First-principles data

crystal & symmetry & system & functional & remark & result \\
\hline
MgTiO$_3$ & R3m & - & r2SCAN meta-GGA & doubtful: the cell is unstable against strain in DFT & C$_{11}$ 208.7 GPa; C$_{12}$ 136.8 GPa; C$_{13}$ 53.90 GPa; C$_{33}$ 206.3 GPa; C$_{44}$ -371.1 GPa \\
wurtzite AlSb & P6$_3$mc & -2.25% (10$\bar{1}$0) biaxial strain & r2SCAN meta-GGA & - & lowest optical phonon frequency at Γ (imaginary shown as negative) 44.46 cm^-1 \\